When ordered ZrIn0.5Al0.5 in Cmmm, No. 65 is calculated with r2SCAN, the reflectance at 589 nm is 46.80 %, the refractive index at 589 nm is 3.034, the extinction coefficient κ (λ = 589 nm) is 2.557, the refractive index at 193 nm is 1.713 and the extinction coefficient κ (λ = 193 nm) is 2.559.